Simulation summary

With PET-OMAD-S (machine-learned potential), we obtain for As4 Be1 Mg1 Si2 (#121) a GH of 36.20 GPa, an aggregate Young's modulus Y (VRH) of 92.47 GPa, an elastic constant C11 of 102.1 GPa, an elastic constant C12 of 51.12 GPa, an elastic constant C13 of 53.13 GPa and an elastic constant C33 of 103.6 GPa.
With DFT (PBEsol), we obtain for Al2 Cu2 Ir1 Pt1 Ti2 (#115) a GH of 47.35 GPa, an aggregate Young's modulus Y (VRH) of 131.0 GPa, an elastic constant C11 of 293.2 GPa, an elastic constant C12 of 92.48 GPa, an elastic constant C13 of 176.6 GPa and an elastic constant C33 of 209.3 GPa.
Calculations on Co1 Mo4 Nb1 (#35) with SevenNet-l3i5 (machine-learned potential) yield a GH of 47.61 GPa, an aggregate Young's modulus Y (VRH) of 133.8 GPa, a Poisson's ratio νH in the Hill approximation of 0.405, a longitudinal sound velocity vl (polycrystalline) of 5.560 km/s, a S-wave velocity of the polycrystalline material of 2.217 km/s and a θD from the mean sound velocity of 301.2 K.
With GFN1-xTB (tight binding), we obtain for RuCu8 (I4/mmm) a GH of 20.77 GPa, an aggregate Young's modulus Y (VRH) of 57.22 GPa, an elastic constant C11 of 104.3 GPa, an elastic constant C12 of 54.87 GPa, an elastic constant C13 of 72.87 GPa and an elastic constant C33 of 92.86 GPa.
With DFT (PBEsol), we obtain for NaTlSe2 (R-3m) a GH of 17.06 GPa, an aggregate Young's modulus Y (VRH) of 44.37 GPa, an elastic constant C11 of 64.18 GPa, an elastic constant C12 of 35.32 GPa, an elastic constant C13 of 22.05 GPa and an elastic constant C33 of 52.12 GPa.
Calculations on Cu2 Ga1 In3 (#115) with MACE-MPA-0 (machine-learned potential) yield a GH of 18.06 GPa, an aggregate Young's modulus Y (VRH) of 48.89 GPa, an elastic constant C11 of 80.53 GPa, an elastic constant C12 of 44.38 GPa, an elastic constant C13 of 41.95 GPa and an elastic constant C33 of 84.26 GPa.
Calculations on Ir2 Mo1 V1 (#123) with PET-OMat-S (machine-learned potential) yield a GH of 143.6 GPa, an aggregate Young's modulus Y (VRH) of 366.5 GPa, an elastic constant C11 of 526.5 GPa, an elastic constant C12 of 92.46 GPa, an elastic constant C13 of 198.3 GPa and an elastic constant C33 of 427.3 GPa.
With SOGGA, we obtain for BaSrF2 (R-3m) a GH of 16.31 GPa, an aggregate Young's modulus Y (VRH) of 42.75 GPa, an elastic constant C11 of 61.40 GPa, an elastic constant C12 of 28.11 GPa, an elastic constant C13 of 23.77 GPa and an elastic constant C33 of 64.61 GPa.
With PET-OMAD-S (machine-learned potential), we obtain for Al2 As1 Ga3 Sb4 (#160) a GH of 28.39 GPa, an aggregate Young's modulus Y (VRH) of 71.98 GPa, an elastic constant C11 of 93.60 GPa, an elastic constant C12 of 31.98 GPa, an elastic constant C13 of 27.42 GPa and an elastic constant C33 of 104.1 GPa.
Calculations on Ca1 Rh1 Zn1 (#74) with PET-OMAD-S (machine-learned potential) yield a GH of 35.71 GPa, an aggregate Young's modulus Y (VRH) of 94.99 GPa, a Poisson's ratio νH in the Hill approximation of 0.330, a longitudinal sound velocity vl (polycrystalline) of 4.621 km/s, a S-wave velocity of the polycrystalline material of 2.329 km/s and a θD from the mean sound velocity of 299.4 K.
With PET-MAD-S 1.6 (machine-learned potential), we obtain for In3 P2 Sb1 (#44) a GH of 25.91 GPa, an aggregate Young's modulus Y (VRH) of 67.40 GPa, a Poisson's ratio νH in the Hill approximation of 0.300, a Vickers hardness (empirical model) of 3.913 GPa, a longitudinal sound velocity vl (polycrystalline) of 4.206 km/s and a S-wave velocity of the polycrystalline material of 2.246 km/s.
With PET-OMAD-S (machine-learned potential), we obtain for N3 Nb1 Ta2 (#8) a GH of 198.7 GPa, an aggregate Young's modulus Y (VRH) of 491.1 GPa, a Poisson's ratio νH in the Hill approximation of 0.236, a longitudinal sound velocity vl (polycrystalline) of 6.673 km/s, a S-wave velocity of the polycrystalline material of 3.923 km/s and a θD from the mean sound velocity of 588.4 K.
Calculations on Al6 Ca1 Zn1 (#123) with MACE-MPA-0 (machine-learned potential) yield a GH of 26.04 GPa, an aggregate Young's modulus Y (VRH) of 67.93 GPa, an elastic constant C11 of 86.17 GPa, an elastic constant C12 of 29.57 GPa, an elastic constant C13 of 50.42 GPa and an elastic constant C33 of 97.26 GPa.
With DFT (PBEsol), we obtain for O2 Si1 (#1) a GH of 20.05 GPa, an aggregate Young's modulus Y (VRH) of 53.23 GPa, a Poisson's ratio νH in the Hill approximation of 0.328, a longitudinal sound velocity vl (polycrystalline) of 6.371 km/s and a S-wave velocity of the polycrystalline material of 3.226 km/s. Experiment gives O2 Si1 (amorphous) a Young's modulus of 73 GPa (bulk), a longitudinal speed of sound of 5.95 km/s (isotropic glass) and a transverse speed of sound of 3.76 km/s. Experiment gives O2 Si1 (amorphous, vitreous) a shear modulus of 31 GPa (298 K) and a Poisson's ratio of 0.17 (298 K).
With PET-OMAD-S (machine-learned potential), we obtain for Hf3TiBi2P2 (P3m1) a GH of 59.39 GPa, an aggregate Young's modulus Y (VRH) of 151.9 GPa, an elastic constant C11 of 168.0 GPa, an elastic constant C12 of 73.85 GPa, an elastic constant C13 of 95.64 GPa and an elastic constant C33 of 167.1 GPa.
With DFT (PBEsol), we obtain for Be1 Cu1 F4 (#14) a GH of 43.39 GPa, an aggregate Young's modulus Y (VRH) of 110.2 GPa, a largest normal-mode wavenumber at the simulation cell's Brillouin-zone center of 675.6 cm^-1, a highest spin magnetic moment among all atomic sites of 0.731 μB, a Poisson's ratio νH in the Hill approximation of 0.270 and a longitudinal sound velocity vl (polycrystalline) of 5.612 km/s.
With MACE-MPA-0 (machine-learned potential), we obtain for HfMnAu4 (P4/mmm) a GH of 43.56 GPa, an aggregate Young's modulus Y (VRH) of 119.2 GPa, an elastic constant C11 of 164.3 GPa, an elastic constant C12 of 142.3 GPa, an elastic constant C13 of 121.5 GPa and an elastic constant C33 of 280.7 GPa.
Calculations on Al4PAs3 (R3m) with PET-OMAD-S (machine-learned potential) yield a GH of 37.22 GPa, an aggregate Young's modulus Y (VRH) of 95.04 GPa, an elastic constant C11 of 128.7 GPa, an elastic constant C12 of 46.64 GPa, an elastic constant C13 of 37.78 GPa and an elastic constant C33 of 136.6 GPa.
Calculations on Tl2CdSnTe3Se (Cm) with PET-MAD-S 1.6 (machine-learned potential) yield a GH of 10.75 GPa, an aggregate Young's modulus Y (VRH) of 28.79 GPa, a Poisson's ratio νH in the Hill approximation of 0.339, a longitudinal sound velocity vl (polycrystalline) of 2.452 km/s, a S-wave velocity of the polycrystalline material of 1.209 km/s and a θD from the mean sound velocity of 128.5 K.
With PET-OMat-S (machine-learned potential), we obtain for Nb2 Sb1 Ti1 (#40) a GH of 53.96 GPa, an aggregate Young's modulus Y (VRH) of 143.4 GPa, a Poisson's ratio νH in the Hill approximation of 0.329, a longitudinal sound velocity vl (polycrystalline) of 5.149 km/s, a S-wave velocity of the polycrystalline material of 2.598 km/s and a θD from the mean sound velocity of 328.2 K.
Calculations on F6 Hf1 Mg1 (#225) with PET-MAD-S 1.6+D3(BJ) (machine-learned potential) yield a GH of 40.39 GPa, an aggregate Young's modulus Y (VRH) of 103.9 GPa, an elastic constant C11 of 206.1 GPa, an elastic constant C12 of 18.26 GPa, an elastic constant C44 of 21.08 GPa and a Poisson's ratio νH in the Hill approximation of 0.286.
Calculations on Rh1 Sc1 Zn2 (#139) with PET-OMat-S (machine-learned potential) yield a GH of 40.65 GPa, an aggregate Young's modulus Y (VRH) of 109.0 GPa, an elastic constant C11 of 148.9 GPa, an elastic constant C12 of 121.7 GPa, an elastic constant C13 of 85.77 GPa and an elastic constant C33 of 144.8 GPa.
Calculations on Hf1 O6 Pb1 Sc2 (#146) with SevenNet-0 (machine-learned potential) yield a GH of 55.53 GPa, an aggregate Young's modulus Y (VRH) of 146.7 GPa, an elastic constant C11 of 244.0 GPa, an elastic constant C12 of 123.5 GPa, an elastic constant C13 of 85.55 GPa and an elastic constant C33 of 180.5 GPa.
Calculations on Pt3 Ta1 Zn2 (#123) with PET-OMat-S (machine-learned potential) yield a GH of 69.13 GPa, an aggregate Young's modulus Y (VRH) of 184.0 GPa, an elastic constant C11 of 295.9 GPa, an elastic constant C12 of 105.6 GPa, an elastic constant C13 of 153.5 GPa and an elastic constant C33 of 218.7 GPa.
Calculations on Al5 Ta1 Ti2 (#139) with PET-OMAD-S (machine-learned potential) yield a GH of 70.51 GPa, an aggregate Young's modulus Y (VRH) of 176.4 GPa, an elastic constant C11 of 180.5 GPa, an elastic constant C12 of 86.14 GPa, an elastic constant C13 of 84.48 GPa and an elastic constant C33 of 193.0 GPa.
Calculations on Ag2InGaSe4 (I-42m) with DFT (PBEsol) yield a GH of 16.12 GPa, an aggregate Young's modulus Y (VRH) of 44.20 GPa, an elastic constant C11 of 68.05 GPa, an elastic constant C12 of 50.54 GPa, an elastic constant C13 of 50.92 GPa and an elastic constant C33 of 75.03 GPa.
Calculations on Cd1 K2 S2 Te2 Th1 (#10) with PET-MAD-S 1.6+D3(BJ) (machine-learned potential) yield a GH of 19.08 GPa, an aggregate Young's modulus Y (VRH) of 48.25 GPa, a largest normal-mode wavenumber at the simulation cell's Brillouin-zone center of 280.5 cm^-1, a Poisson's ratio νH in the Hill approximation of 0.264, a longitudinal sound velocity vl (polycrystalline) of 3.472 km/s and a S-wave velocity of the polycrystalline material of 1.965 km/s.
Calculations on La2Zr2BiPb (Imma) with PET-MAD-S 1.6 (machine-learned potential) yield a GH of 27.46 GPa, an aggregate Young's modulus Y (VRH) of 71.35 GPa, a largest normal-mode wavenumber at the simulation cell's Brillouin-zone center of 177.1 cm^-1, an enthalpy of mixing ΔH_mix from the P4/nmm end members LaZrBi and LaZrPb of -2.589 meV atom⁻¹, a Poisson's ratio νH in the Hill approximation of 0.299 and a longitudinal sound velocity vl (polycrystalline) of 3.413 km/s.
With PET-OMat-S (machine-learned potential), we obtain for Ge1 Si3 Ta1 Ti1 (#5) a GH of 107.6 GPa, an aggregate Young's modulus Y (VRH) of 261.4 GPa, a Poisson's ratio νH in the Hill approximation of 0.214, a longitudinal sound velocity vl (polycrystalline) of 6.431 km/s, a S-wave velocity of the polycrystalline material of 3.878 km/s and a θD from the mean sound velocity of 518.6 K.
With MACE-MPA-0 (machine-learned potential), we obtain for Ag3 Ni2 Ti3 (#189) a GH of 37.73 GPa, an aggregate Young's modulus Y (VRH) of 101.9 GPa, an elastic constant C11 of 180.0 GPa, an elastic constant C12 of 85.48 GPa, an elastic constant C13 of 87.56 GPa and an elastic constant C33 of 145.5 GPa.
Calculations on Mg2 O4 Pd1 (#65) with WC yield a GH of 70.65 GPa, an aggregate Young's modulus Y (VRH) of 174.5 GPa, a Poisson's ratio νH in the Hill approximation of 0.235, a longitudinal sound velocity vl (polycrystalline) of 6.587 km/s and a S-wave velocity of the polycrystalline material of 3.877 km/s.
With MACE-MPA-0 (machine-learned potential), we obtain for Nb4Ta3Mo2 (P-3m1) a GH of 36.98 GPa, an aggregate Young's modulus Y (VRH) of 104.6 GPa, an elastic constant C11 of 257.9 GPa, an elastic constant C12 of 171.3 GPa, an elastic constant C13 of 184.8 GPa and an elastic constant C33 of 247.1 GPa.